First-principles data

The (111) surface plane of ferrite (Fe) (9.0 Å film) was studied in PBE, where its density of states within about 0.2 eV of the Fermi energy equals 1.162 states/eV per atom, its spin polarization ratio near the Fermi energy equals 3.17 % and its largest atomic spin magnetic moment equals 2.787 Bohr magnetons.
The (110) surface plane of Mg2AuCd (space group Fm-3m) (7.1 Å film) was studied in WC, where its density of states within about 0.2 eV of the Fermi energy equals 0.378 states/eV per atom.
Within r2SCAN, the (101) surface of Th3Si2 (space group P4/mbm) (7.3 Å film) is found to have a density of states within about 0.2 eV of the Fermi energy of 0.840 states/eV per atom.
FeB4 (space group Pnnm) was studied in r2SCAN+rVV10, where its density of states within about 0.2 eV of the Fermi energy equals 0.304 states/eV per atom.
ScTaC2 (space group R-3m) was studied in PBE, where its density of states within about 0.2 eV of the Fermi energy equals 0.144 states/eV per atom.
Within PBE, MoP (space group P63/mmc) is found to have a density of states within about 0.2 eV of the Fermi energy of 0.429 states/eV per atom and a mean Fermi velocity ⟨v_F⟩ of 5.993 10⁵ m/s.
The (0001) surface of C40 NbSi2 (space group P6422) (11.0 Å film) was studied in PBE, where its density of states within about 0.2 eV of the Fermi energy equals 0.794 states/eV per atom.
The (11-20) surface plane of sudburyite (PdSb) (8.1 Å film) was studied in LDA, where its density of states within about 0.2 eV of the Fermi energy equals 0.486 states/eV per atom.
Within revPBE, the (001) surface plane of CoNiSi2 (space group P21) (13.3 Å film) is found to have a density of states within about 0.2 eV of the Fermi energy of 0.480 states/eV per atom.
Within rev-vdW-DF2, Fe2SeTe (space group P4mm) is found to have a density of states within about 0.2 eV of the Fermi energy of 0.783 states/eV per atom, a mean Fermi velocity ⟨v_F⟩ of 2.643 10⁵ m/s, a spin polarization ratio near the Fermi energy of 0.82 % and a largest atomic spin magnetic moment of 1.745 Bohr magnetons.
A film with its surfaces parallel to the (001) planes of Co (about 12 Å thick, with Cu for the outermost Co) was studied in PW91, where its density of states within about 0.2 eV of the Fermi energy equals 1.082 states/eV per atom, its spin polarization ratio near the Fermi energy equals -70.23 % and its largest atomic spin magnetic moment equals 1.668 Bohr magnetons.
The (010) surface plane of Zr2CoP (space group P21/m) (3.6 Å film) was studied in LDA, where its density of states within about 0.2 eV of the Fermi energy equals 1.041 states/eV per atom.